Crystal, System, Functional, Remark, Binding energy per atom against free atoms (positive if bound) [eV]
"a 4-atom Fe cluster on a free monolayer of MoS2, with one top S in 16 missing", "lowest form found, unreacted with the surface", HSE06+D3(BJ)//r²SCAN+rVV10, the same calculation in r2SCAN+rVV10 missed its lab check; rests on an intact structure that is metastable against reacting with the surface, 2.65